ordered Mg0.25Zn0.75O (space group Pmc2_1) / PBEsol / mean electron mass 0.21 m_e